Relaxed structures from a DFT study of these cases:
- MoO2Cl2 adsorbed on a full inhibitor layer of butanoic acid (bound by nPrCOOH → C4H7O2* + ½ H2; 5.6 per nm²) on bare TiN(100)
- the reaction [C4H7O2]* + MoO2Cl2 → Cl* + [C4H7O2]MoO2Cl* at a full inhibitor layer of butanoic acid (bound by nPrCOOH → C4H7O2* + ½ H2; 5.6 per nm²) on bare TiN(100)
- the reaction MoO2Cl2 → MoO2Cl* + Cl* at a full inhibitor layer of butanoic acid (bound by nPrCOOH → C4H7O2* + ½ H2; 5.6 per nm²) on bare TiN(100)
- MoO2Cl2 adsorbed on a full inhibitor layer of butanoic acid (bound by nPrCOOH → C4H7O2* + ½ H2; 5.6 per nm²), less one molecule per cell, on bare TiN(100)
- the reaction MoO2Cl2 → MoO2Cl2* (between the inhibitors) at a full inhibitor layer of butanoic acid (bound by nPrCOOH → C4H7O2* + ½ H2; 5.6 per nm²), less one molecule per cell, on bare TiN(100)
- the reaction [C4H7O2]* + MoO2Cl2 → Cl* + [C4H7O2]MoO2Cl* at a full inhibitor layer of butanoic acid (bound by nPrCOOH → C4H7O2* + ½ H2; 5.6 per nm²), less one molecule per cell, on bare TiN(100)

They can include metastable forms and reference structures, such as a clean host or a free molecule. Learned potentials proposed many of the starting structures, and made any amorphous part.

A slab (C36Cl2H63MoN80O20Ti80, net moment 0.5 μB), relaxed in r2SCAN+rVV10 with the first 80 atoms held:
282
Lattice="13.3585 0 0 0 13.3585 0 0 0 30" pbc="T T F"
N 0 0 6
N 6.679 0 6
Ti 4.676 0.668 6
Ti 11.355 0.668 6
N 2.672 1.336 6
N 9.351 1.336 6
Ti 0.668 2.004 6
Ti 7.347 2.004 6
N 5.343 2.672 6
N 12.023 2.672 6
Ti 3.34 3.34 6
Ti 10.019 3.34 6
N 1.336 4.008 6
N 8.015 4.008 6
Ti 6.011 4.676 6
Ti 12.691 4.676 6
N 4.008 5.343 6
N 10.687 5.343 6
Ti 2.004 6.011 6
Ti 8.683 6.011 6
N 0 6.679 6
N 6.679 6.679 6
Ti 4.676 7.347 6
Ti 11.355 7.347 6
N 2.672 8.015 6
N 9.351 8.015 6
Ti 0.668 8.683 6
Ti 7.347 8.683 6
N 5.343 9.351 6
N 12.023 9.351 6
Ti 3.34 10.019 6
Ti 10.019 10.019 6
N 1.336 10.687 6
N 8.015 10.687 6
Ti 6.011 11.355 6
Ti 12.691 11.355 6
N 4.008 12.023 6
N 10.687 12.023 6
Ti 2.004 12.691 6
Ti 8.683 12.691 6
Ti 0 0 8.112
Ti 6.679 0 8.112
N 4.676 0.668 8.112
N 11.355 0.668 8.112
Ti 2.672 1.336 8.112
Ti 9.351 1.336 8.112
N 0.668 2.004 8.112
N 7.347 2.004 8.112
Ti 5.343 2.672 8.112
Ti 12.023 2.672 8.112
N 3.34 3.34 8.112
N 10.019 3.34 8.112
Ti 1.336 4.008 8.112
Ti 8.015 4.008 8.112
N 6.011 4.676 8.112
N 12.691 4.676 8.112
Ti 4.008 5.343 8.112
Ti 10.687 5.343 8.112
N 2.004 6.011 8.112
N 8.683 6.011 8.112
Ti 0 6.679 8.112
Ti 6.679 6.679 8.112
N 4.676 7.347 8.112
N 11.355 7.347 8.112
Ti 2.672 8.015 8.112
Ti 9.351 8.015 8.112
N 0.668 8.683 8.112
N 7.347 8.683 8.112
Ti 5.343 9.351 8.112
Ti 12.023 9.351 8.112
N 3.34 10.019 8.112
N 10.019 10.019 8.112
Ti 1.336 10.687 8.112
Ti 8.015 10.687 8.112
N 6.011 11.355 8.112
N 12.691 11.355 8.112
Ti 4.008 12.023 8.112
Ti 10.687 12.023 8.112
N 2.004 12.691 8.112
N 8.683 12.691 8.112
Ti 4.685 0.685 10.215
Ti 11.362 0.673 10.231
Ti 0.669 2.005 10.232
Ti 7.341 1.996 10.222
Ti 3.335 3.335 10.224
Ti 10.017 3.339 10.221
Ti 6.009 4.669 10.237
Ti 12.699 4.686 10.226
Ti 2.01 6.024 10.23
Ti 8.685 6.007 10.23
Ti 4.686 7.338 10.224
Ti 11.347 7.347 10.226
Ti 0.659 8.668 10.217
Ti 7.343 8.68 10.229
Ti 3.352 9.991 10.2
Ti 10.012 10.016 10.236
N 1.333 10.691 10.227
Ti 6.034 11.346 10.212
Ti 12.665 11.361 10.217
N 4.004 12.023 10.225
Ti 1.98 12.724 10.22
Ti 8.694 12.695 10.227
N 13.351 0.004 10.264
N 2.671 1.34 10.258
N 9.35 1.337 10.261
N 5.342 2.675 10.258
N 12.027 2.677 10.256
N 1.338 4.012 10.259
N 8.011 4.003 10.258
N 4.008 5.341 10.261
N 10.69 5.342 10.264
N 6.684 6.674 10.266
N 13.357 6.682 10.259
N 2.676 8.012 10.254
N 9.347 8.014 10.265
N 5.347 9.346 10.25
N 12.018 9.351 10.256
N 8.022 10.686 10.258
N 10.682 12.025 10.26
N 6.682 13.353 10.258
N 10.02 3.34 12.248
Ti 1.335 10.693 12.197
Ti 3.996 12.024 12.192
N 4.683 0.627 12.28
N 11.345 0.701 12.305
N 7.314 1.978 12.291
N 3.338 3.336 12.253
N 12.723 4.698 12.279
N 8.701 5.975 12.291
N 1.994 6.055 12.299
N 4.691 7.329 12.309
N 11.332 7.337 12.287
N 0.695 8.709 12.291
N 7.334 8.706 12.298
N 3.324 10.052 12.274
N 5.977 11.341 12.273
N 12.706 11.329 12.287
N 8.7 12.708 12.307
Ti 0 0 12.398
Ti 2.663 1.328 12.381
Ti 9.341 1.348 12.381
N 0.674 2.005 12.36
Ti 5.33 2.649 12.375
Ti 12.03 2.667 12.367
Ti 1.344 4.024 12.375
Ti 7.999 3.997 12.375
N 6.008 4.666 12.368
Ti 4.014 5.342 12.377
Ti 10.694 5.323 12.389
Ti 0.01 6.718 12.382
Ti 6.685 6.678 12.392
Ti 2.69 8.031 12.369
Ti 9.346 8.017 12.391
Ti 5.334 9.35 12.359
Ti 12.018 9.355 12.371
N 10.016 10.019 12.362
Ti 8.016 10.691 12.374
Ti 10.692 12.033 12.378
N 2.005 12.682 12.36
Ti 6.68 13.332 12.38
O 3.038 1.39 14.384
O 9.169 1.695 14.39
O 5.034 2.418 14.387
O 11.958 3 14.353
O 8.168 3.703 14.369
O 1.636 4.235 14.375
O 10.969 5.009 14.406
O 3.653 5.219 14.377
O 7.069 6.814 14.372
O 13.147 7.038 14.4
O 9.09 7.782 14.389
O 2.957 8.318 14.404
O 12.16 9.055 14.375
O 4.969 9.326 14.382
O 7.795 10.976 14.368
O 11.014 12.176 14.374
O 6.711 12.941 14.41
O 13.054 13.112 14.406
C 11.656 4.081 14.939
C 3.889 8.982 14.95
C 4.094 1.797 14.959
C 8.716 2.727 14.966
C 2.613 4.799 14.957
C 8.133 7.172 14.958
C 12.555 8.006 14.969
C 7.16 11.888 14.965
C 12.058 12.563 14.971
H 1.989 10.72 15.628
H 3.537 11.546 15.565
H 12.938 5.078 16.198
C 2.923 10.876 16.182
H 0.296 2.726 16.338
C 12.189 4.288 16.326
C 3.646 9.526 16.329
C 4.222 1.485 16.426
C 2.498 4.977 16.443
H 6.799 5.297 16.356
C 8.295 6.811 16.407
H 6.855 9.564 16.447
C 6.898 11.703 16.437
H 4.1 0.399 16.517
H 6.347 1.489 16.498
C 8.861 2.856 16.457
H 9.167 6.145 16.451
C 12.358 7.936 16.453
H 10.803 10.666 16.464
C 12.149 12.322 16.454
H 9.556 3.688 16.622
H 1.58 5.553 16.61
H 3.866 6.605 16.613
H 13.078 11.762 16.618
H 5.822 11.854 16.59
H 10.221 1.222 16.67
H 12.068 6.92 16.724
H 1.124 7.746 16.73
H 11.552 8.61 16.745
H 4.599 9.667 16.843
H 8.423 10.243 16.797
H 3.348 1.908 16.935
H 5.625 3.017 16.946
H 7.907 3.215 16.852
H 2.294 3.992 16.876
H 4.579 5.051 16.934
H 6.22 6.84 16.925
H 3.024 8.839 16.905
H 10.057 12.178 16.905
H 12.313 13.291 16.941
H 12.101 2.244 16.97
C 12.825 3.063 16.967
H 11.413 4.723 16.962
C 7.063 6.145 16.994
H 8.592 7.708 16.963
H 0.511 9.37 16.983
C 7.356 10.366 16.998
C 10.961 11.579 17.044
H 7.379 12.535 16.965
H 8.576 0.834 17.096
C 5.522 1.934 17.062
C 3.682 5.648 17.109
C 9.339 1.614 17.183
C 0.298 8.312 17.174
H 2.111 12.479 17.389
C 2.629 11.528 17.523
H 2.001 10.884 18.144
H 3.551 11.721 18.079
C 13.287 3.345 18.392
H 0.639 4.174 18.428
C 7.26 5.701 18.433
C 5.604 1.546 18.53
H 8.126 5.043 18.531
C 7.086 10.251 18.491
C 11.167 11.256 18.516
C 9.645 1.897 18.646
C 3.455 5.85 18.6
H 5.55 0.46 18.655
H 10.422 2.658 18.743
C 0.207 8.046 18.667
H 6.017 10.329 18.714
H 12.084 10.68 18.664
H 0.416 2.471 18.83
H 6.389 5.16 18.81
H 2.546 6.428 18.786
H 0.075 6.979 18.864
H 7.446 9.3 18.888
H 10.344 10.663 18.919
H 6.537 1.885 18.981
H 12.449 3.623 19.033
O 10.723 5.506 19.041
H 7.593 11.046 19.045
H 4.782 1.984 19.103
H 3.342 4.893 19.117
H 4.288 6.38 19.062
H 7.421 6.557 19.093
H 12.712 8.565 19.108
H 11.257 12.166 19.115
H 9.982 0.998 19.166
H 8.765 2.275 19.172
H 1.104 8.375 19.196
O 9.794 8.094 19.657
Mo 10.321 6.604 20.282
Cl 8.761 5.696 21.675
Cl 12.1 6.899 21.677

A slab (C36Cl2H63MoN80O20Ti80, net moment 0.7 μB), relaxed in r2SCAN+rVV10 with the first 80 atoms held:
282
Lattice="13.3585 0 0 0 13.3585 0 0 0 30" pbc="T T F"
N 0 0 6
N 6.679 0 6
Ti 4.676 0.668 6
Ti 11.355 0.668 6
N 2.672 1.336 6
N 9.351 1.336 6
Ti 0.668 2.004 6
Ti 7.347 2.004 6
N 5.343 2.672 6
N 12.023 2.672 6
Ti 3.34 3.34 6
Ti 10.019 3.34 6
N 1.336 4.008 6
N 8.015 4.008 6
Ti 6.011 4.676 6
Ti 12.691 4.676 6
N 4.008 5.343 6
N 10.687 5.343 6
Ti 2.004 6.011 6
Ti 8.683 6.011 6
N 0 6.679 6
N 6.679 6.679 6
Ti 4.676 7.347 6
Ti 11.355 7.347 6
N 2.672 8.015 6
N 9.351 8.015 6
Ti 0.668 8.683 6
Ti 7.347 8.683 6
N 5.343 9.351 6
N 12.023 9.351 6
Ti 3.34 10.019 6
Ti 10.019 10.019 6
N 1.336 10.687 6
N 8.015 10.687 6
Ti 6.011 11.355 6
Ti 12.691 11.355 6
N 4.008 12.023 6
N 10.687 12.023 6
Ti 2.004 12.691 6
Ti 8.683 12.691 6
Ti 0 0 8.112
Ti 6.679 0 8.112
N 4.676 0.668 8.112
N 11.355 0.668 8.112
Ti 2.672 1.336 8.112
Ti 9.351 1.336 8.112
N 0.668 2.004 8.112
N 7.347 2.004 8.112
Ti 5.343 2.672 8.112
Ti 12.023 2.672 8.112
N 3.34 3.34 8.112
N 10.019 3.34 8.112
Ti 1.336 4.008 8.112
Ti 8.015 4.008 8.112
N 6.011 4.676 8.112
N 12.691 4.676 8.112
Ti 4.008 5.343 8.112
Ti 10.687 5.343 8.112
N 2.004 6.011 8.112
N 8.683 6.011 8.112
Ti 0 6.679 8.112
Ti 6.679 6.679 8.112
N 4.676 7.347 8.112
N 11.355 7.347 8.112
Ti 2.672 8.015 8.112
Ti 9.351 8.015 8.112
N 0.668 8.683 8.112
N 7.347 8.683 8.112
Ti 5.343 9.351 8.112
Ti 12.023 9.351 8.112
N 3.34 10.019 8.112
N 10.019 10.019 8.112
Ti 1.336 10.687 8.112
Ti 8.015 10.687 8.112
N 6.011 11.355 8.112
N 12.691 11.355 8.112
Ti 4.008 12.023 8.112
Ti 10.687 12.023 8.112
N 2.004 12.691 8.112
N 8.683 12.691 8.112
Ti 4.66 0.658 10.234
Ti 11.382 0.664 10.236
Ti 0.673 1.987 10.214
Ti 7.338 1.995 10.22
N 12.019 2.682 10.235
Ti 3.335 3.314 10.237
Ti 10.007 3.341 10.209
N 1.34 4.021 10.241
Ti 6.015 4.671 10.238
Ti 12.697 4.691 10.21
Ti 2.014 6.027 10.21
Ti 8.681 6.003 10.23
N -0.001 6.69 10.249
Ti 4.688 7.34 10.222
Ti 11.343 7.348 10.216
Ti 0.663 8.685 10.216
Ti 7.346 8.676 10.226
Ti 3.34 10.03 10.225
Ti 10.02 10.018 10.23
Ti 6.004 11.349 10.215
Ti 12.697 11.383 10.248
N 4.007 12.02 10.248
N 10.691 12.023 10.249
Ti 8.697 12.691 10.216
N 0.008 0.004 10.284
N 2.666 1.332 10.285
N 9.359 1.334 10.254
N 5.342 2.665 10.255
N 8.01 4.001 10.26
N 4.01 5.334 10.26
N 10.687 5.344 10.256
N 6.684 6.671 10.265
N 2.679 8.021 10.251
N 9.346 8.014 10.257
N 5.343 9.344 10.259
N 12.021 9.359 10.257
N 1.334 10.694 10.258
N 8.014 10.685 10.255
Ti 2.005 12.713 10.257
N 6.681 13.352 10.259
N 0.616 2.115 12.182
N 10.023 3.342 12.236
N 4.692 0.647 12.267
N 11.372 0.696 12.33
N 7.332 1.977 12.291
Ti 12.012 2.7 12.333
N 3.331 3.313 12.272
Ti 1.338 4.057 12.345
N 12.719 4.714 12.266
N 1.998 6.049 12.278
N 8.7 5.973 12.294
N 4.697 7.314 12.296
N 11.329 7.334 12.276
N 0.683 8.696 12.276
N 7.334 8.695 12.296
N 3.337 10.02 12.26
N 10.009 10.009 12.341
Ti 1.304 10.658 12.34
N 5.989 11.333 12.275
N 12.692 11.359 12.309
N 2.021 12.67 12.341
N 8.703 12.702 12.282
Ti 9.345 1.337 12.359
Ti 5.342 2.657 12.353
Ti 8.015 3.981 12.382
N 6.015 4.661 12.365
Ti 4.024 5.341 12.365
Ti 10.697 5.34 12.37
Ti 0.006 6.715 12.361
Ti 6.697 6.66 12.391
Ti 2.686 8.007 12.36
Ti 9.336 8.017 12.377
Ti 5.332 9.323 12.382
Ti 11.991 9.332 12.364
Ti 8.017 10.679 12.36
Ti 10.685 12.024 12.364
Ti 6.715 13.348 12.374
Ti 4.077 12.008 12.491
Ti 2.59 1.328 12.636
Ti 0.003 0.064 12.738
O 1.2 0.942 14.056
O 11.985 3.029 14.327
O 7.772 10.949 14.345
O 3.914 12.066 14.341
O 9.228 1.651 14.352
O 5.323 2.465 14.426
O 8.265 3.676 14.405
O 1.654 4.201 14.353
O 11.017 5.047 14.413
O 3.693 5.142 14.359
O 7.089 6.765 14.422
O 13.188 7.042 14.376
O 9.081 7.799 14.367
O 3.008 8.101 14.354
O 12.066 8.986 14.361
O 4.996 9.14 14.403
O 10.7 11.977 14.4
O 6.818 12.979 14.384
O 3.412 1.351 14.569
Mo 2.194 12.777 14.632
O 12.682 12.97 14.636
Cl 1.242 10.588 14.799
C 11.722 4.118 14.914
C 2.693 4.635 14.938
C 7.199 11.903 14.94
C 8.842 2.693 14.956
C 8.166 7.147 14.959
C 12.564 7.985 14.952
C 4.012 8.575 14.967
C 4.517 1.76 15.072
C 11.696 12.325 15.093
H 13.082 5.095 16.135
H 0.41 2.733 16.233
C 12.325 4.314 16.282
H 9.399 6.204 16.327
C 9.145 2.783 16.429
C 2.72 4.529 16.435
C 8.465 6.778 16.388
C 12.39 7.895 16.44
H 10.385 10.341 16.415
C 6.942 11.751 16.412
H 10.488 1.126 16.453
H 6.875 1.288 16.453
C 4.757 1.4 16.503
H 9.893 3.575 16.536
H 7.138 5.113 16.496
C 4.016 8.444 16.466
H 6.554 9.651 16.512
C 11.777 11.948 16.544
H 4.58 0.325 16.588
H 11.754 7.021 16.617
H 12.694 11.352 16.636
H 5.899 12.038 16.579
H 2.392 3.517 16.694
H 4.382 5.843 16.708
H 0.96 6.99 16.657
H 3.275 7.69 16.736
H 8.237 10.067 16.681
H 12.229 2.242 16.847
H 4.804 4.166 16.752
H 1.927 5.187 16.808
H 5.004 8.086 16.771
H 11.847 8.773 16.785
H 2.764 10.162 16.832
H 6.264 2.855 16.921
C 12.951 3.061 16.879
H 8.262 3.165 16.942
H 11.572 4.755 16.945
H 8.723 7.7 16.923
H 7.539 12.512 16.928
H 8.871 0.726 16.952
C 9.646 1.49 17.047
C 7.232 10.371 16.977
H 4.467 10.491 16.974
H 9.694 11.821 17.028
Cl 1.988 12.97 16.972
H 3.944 1.846 17.087
C 6.108 1.782 17.053
C 4.046 4.877 17.081
C 7.403 5.976 17.113
H 0.91 8.666 17.149
C 10.583 11.187 17.08
H 11.987 12.856 17.118
H 6.49 6.569 17.207
C 0.352 7.725 17.191
C 3.701 9.747 17.203
C 0.069 3.272 18.309
H 0.811 4.069 18.379
H 8.835 5.004 18.425
C 6.224 1.407 18.522
C 10.049 1.651 18.504
C 7.884 5.541 18.492
C 7.094 10.363 18.493
C 10.813 10.718 18.511
H 10.862 2.37 18.611
C 3.94 4.895 18.599
C 0.133 7.298 18.634
H 11.746 10.152 18.591
H 6.089 0.331 18.667
H 0.52 2.36 18.705
H 12.949 6.35 18.682
C 3.592 9.513 18.702
H 6.101 10.695 18.804
H 10.388 0.704 18.929
H 7.196 1.679 18.934
H 3.21 5.64 18.929
H 2.753 8.85 18.928
H 7.257 9.366 18.909
H 10.002 10.077 18.862
H 12.602 3.551 18.971
H 3.615 3.926 18.988
H 7.168 4.878 18.98
H 7.822 11.039 18.952
H 5.458 1.914 19.114
H 9.219 2.01 19.116
H 4.895 5.14 19.065
H 8.043 6.402 19.146
H 4.495 9.049 19.105
H 1.079 7.165 19.162
H 12.908 8.04 19.184
H 3.424 10.452 19.232
H 10.894 11.564 19.198

A slab (C36Cl2H63MoN80O20Ti80), relaxed in r2SCAN+rVV10 with the first 80 atoms held:
282
Lattice="13.3585 0 0 0 13.3585 0 0 0 30" pbc="T T F"
N 0 0 6
N 6.679 0 6
Ti 4.676 0.668 6
Ti 11.355 0.668 6
N 2.672 1.336 6
N 9.351 1.336 6
Ti 0.668 2.004 6
Ti 7.347 2.004 6
N 5.343 2.672 6
N 12.023 2.672 6
Ti 3.34 3.34 6
Ti 10.019 3.34 6
N 1.336 4.008 6
N 8.015 4.008 6
Ti 6.011 4.676 6
Ti 12.691 4.676 6
N 4.008 5.343 6
N 10.687 5.343 6
Ti 2.004 6.011 6
Ti 8.683 6.011 6
N 0 6.679 6
N 6.679 6.679 6
Ti 4.676 7.347 6
Ti 11.355 7.347 6
N 2.672 8.015 6
N 9.351 8.015 6
Ti 0.668 8.683 6
Ti 7.347 8.683 6
N 5.343 9.351 6
N 12.023 9.351 6
Ti 3.34 10.019 6
Ti 10.019 10.019 6
N 1.336 10.687 6
N 8.015 10.687 6
Ti 6.011 11.355 6
Ti 12.691 11.355 6
N 4.008 12.023 6
N 10.687 12.023 6
Ti 2.004 12.691 6
Ti 8.683 12.691 6
Ti 0 0 8.112
Ti 6.679 0 8.112
N 4.676 0.668 8.112
N 11.355 0.668 8.112
Ti 2.672 1.336 8.112
Ti 9.351 1.336 8.112
N 0.668 2.004 8.112
N 7.347 2.004 8.112
Ti 5.343 2.672 8.112
Ti 12.023 2.672 8.112
N 3.34 3.34 8.112
N 10.019 3.34 8.112
Ti 1.336 4.008 8.112
Ti 8.015 4.008 8.112
N 6.011 4.676 8.112
N 12.691 4.676 8.112
Ti 4.008 5.343 8.112
Ti 10.687 5.343 8.112
N 2.004 6.011 8.112
N 8.683 6.011 8.112
Ti 0 6.679 8.112
Ti 6.679 6.679 8.112
N 4.676 7.347 8.112
N 11.355 7.347 8.112
Ti 2.672 8.015 8.112
Ti 9.351 8.015 8.112
N 0.668 8.683 8.112
N 7.347 8.683 8.112
Ti 5.343 9.351 8.112
Ti 12.023 9.351 8.112
N 3.34 10.019 8.112
N 10.019 10.019 8.112
Ti 1.336 10.687 8.112
Ti 8.015 10.687 8.112
N 6.011 11.355 8.112
N 12.691 11.355 8.112
Ti 4.008 12.023 8.112
Ti 10.687 12.023 8.112
N 2.004 12.691 8.112
N 8.683 12.691 8.112
Ti 4.661 0.657 10.234
Ti 11.382 0.664 10.237
Ti 0.67 1.989 10.213
Ti 7.337 1.995 10.22
N 12.018 2.682 10.235
Ti 3.335 3.314 10.235
Ti 10.007 3.34 10.21
N 1.34 4.021 10.24
Ti 6.015 4.671 10.237
Ti 12.696 4.69 10.21
Ti 2.013 6.026 10.21
Ti 8.681 6.003 10.23
N -0.001 6.69 10.25
Ti 4.689 7.341 10.223
Ti 11.342 7.347 10.216
Ti 0.663 8.687 10.218
Ti 7.347 8.676 10.226
Ti 3.339 10.029 10.223
Ti 10.022 10.017 10.23
Ti 6.002 11.349 10.218
Ti 12.699 11.383 10.248
N 4.009 12.019 10.246
Ti 8.695 12.69 10.215
N 0.008 0.006 10.284
N 2.664 1.332 10.285
N 9.357 1.333 10.254
N 5.341 2.665 10.254
N 8.01 4 10.26
N 4.009 5.334 10.26
N 10.686 5.344 10.256
N 6.683 6.671 10.265
N 2.679 8.02 10.251
N 9.346 8.014 10.257
N 5.343 9.344 10.26
N 12.021 9.359 10.257
N 1.333 10.694 10.261
N 8.014 10.684 10.256
N 10.691 12.023 10.251
Ti 2.005 12.711 10.263
N 6.681 13.35 10.259
N 0.615 2.117 12.183
N 10.022 3.341 12.237
N 4.692 0.644 12.263
N 11.365 0.698 12.331
N 7.33 1.976 12.29
Ti 12.007 2.697 12.332
N 3.33 3.311 12.271
Ti 1.337 4.056 12.344
N 12.718 4.713 12.267
N 1.997 6.05 12.278
N 8.7 5.972 12.294
N 4.697 7.313 12.295
N 11.329 7.333 12.276
N 0.682 8.694 12.272
N 7.333 8.695 12.297
N 3.337 10.02 12.262
N 10.01 10.009 12.341
N 5.988 11.333 12.276
N 12.692 11.356 12.301
N 2.029 12.671 12.333
N 8.703 12.7 12.283
Ti 9.341 1.335 12.359
Ti 5.347 2.656 12.352
Ti 8.015 3.981 12.381
N 6.014 4.66 12.365
Ti 4.025 5.341 12.364
Ti 10.697 5.341 12.37
Ti 0.006 6.712 12.362
Ti 6.695 6.659 12.391
Ti 2.686 8.004 12.358
Ti 9.335 8.016 12.378
Ti 5.334 9.325 12.384
Ti 11.99 9.328 12.363
Ti 1.306 10.666 12.362
Ti 8.019 10.677 12.361
Ti 10.683 12.028 12.364
Ti 6.713 13.342 12.375
Ti 4.061 12.007 12.486
Ti 2.588 1.337 12.632
Ti 0.021 0.062 12.73
O 1.216 0.937 14.055
O 11.983 3.025 14.326
O 7.775 10.946 14.347
O 9.221 1.649 14.352
O 5.327 2.461 14.422
O 8.261 3.676 14.403
O 1.653 4.2 14.352
O 11.016 5.043 14.414
O 3.692 5.139 14.357
O 7.088 6.763 14.422
O 13.185 7.04 14.377
O 9.08 7.797 14.367
O 3.01 8.096 14.352
O 12.057 8.98 14.36
O 4.996 9.137 14.405
O 10.712 11.983 14.399
O 3.913 12.08 14.356
O 6.818 12.974 14.385
O 3.415 1.344 14.548
Mo 2.163 12.722 14.567
O 12.707 12.949 14.632
Cl 1.228 10.546 14.798
C 11.719 4.112 14.915
C 2.692 4.634 14.937
C 7.199 11.898 14.941
C 8.835 2.692 14.956
C 8.165 7.144 14.96
C 12.554 7.978 14.951
C 4.013 8.568 14.967
C 4.515 1.752 15.059
C 11.712 12.32 15.091
H 13.076 5.087 16.141
H 0.405 2.724 16.23
C 12.32 4.305 16.284
H 9.4 6.203 16.327
C 9.132 2.78 16.43
C 2.719 4.533 16.434
C 8.465 6.776 16.388
C 12.367 7.881 16.438
H 10.386 10.345 16.406
C 6.938 11.743 16.412
H 10.479 1.125 16.455
H 6.862 1.268 16.455
C 4.745 1.385 16.489
H 9.878 3.574 16.54
H 7.14 5.109 16.497
C 4.015 8.433 16.465
H 6.556 9.642 16.506
C 11.784 11.946 16.544
H 4.561 0.311 16.567
H 11.734 7.003 16.604
H 12.7 11.35 16.646
H 5.893 12.027 16.575
H 2.385 3.525 16.697
H 4.397 5.83 16.687
H 0.939 6.987 16.674
H 3.275 7.677 16.731
H 8.237 10.063 16.683
H 12.225 2.232 16.846
H 4.798 4.149 16.762
H 1.93 5.198 16.804
H 5.003 8.076 16.772
H 11.813 8.754 16.781
H 2.76 10.15 16.833
H 6.252 2.835 16.924
C 12.947 3.05 16.878
H 8.247 3.158 16.941
H 11.566 4.743 16.948
H 8.722 7.697 16.923
H 7.53 12.505 16.931
Cl 1.971 12.937 16.916
H 8.862 0.721 16.951
C 9.636 1.487 17.047
C 7.23 10.363 16.976
H 4.462 10.479 16.983
H 9.698 11.826 17.019
H 3.928 1.831 17.068
C 6.092 1.762 17.051
C 4.048 4.876 17.077
C 7.404 5.972 17.114
C 10.585 11.189 17.074
H 11.991 12.857 17.117
H 6.491 6.565 17.21
C 0.321 7.717 17.202
H 0.874 8.662 17.17
C 3.695 9.734 17.205
C 0.068 3.26 18.308
H 0.807 4.061 18.377
H 8.841 5.003 18.424
C 6.198 1.382 18.52
C 10.035 1.65 18.506
C 7.889 5.537 18.492
C 7.086 10.352 18.491
C 10.808 10.716 18.504
H 10.843 2.374 18.613
C 3.941 4.922 18.594
C 0.088 7.284 18.642
H 11.738 10.147 18.586
H 6.056 0.308 18.662
H 0.525 2.349 18.699
H 12.911 6.333 18.679
C 3.581 9.494 18.703
H 6.091 10.679 18.798
H 10.38 0.705 18.93
H 7.168 1.649 18.938
H 3.22 5.682 18.91
H 2.743 8.827 18.923
H 7.251 9.354 18.905
H 9.994 10.077 18.851
H 12.602 3.533 18.973
H 3.604 3.964 19.001
H 7.175 4.871 18.981
H 7.809 11.029 18.954
H 5.43 1.893 19.108
H 9.201 2.002 19.116
H 4.899 5.164 19.057
H 8.045 6.398 19.147
H 4.484 9.03 19.108
H 1.029 7.156 19.181
H 12.852 8.021 19.186
H 3.408 10.43 19.236
H 10.889 11.56 19.194
